First-principles data

| Crystal | Symmetry | System | Method | Electronic density of states near the Fermi level (within about 0.4 eV) [states/eV per atom] |
|---|---|---|---|---|
| NbRuIr₂ | P4/mmm, no. 123 | Vac_Ir×, 32 atoms/cell | DFT (LDA) | 0.771 |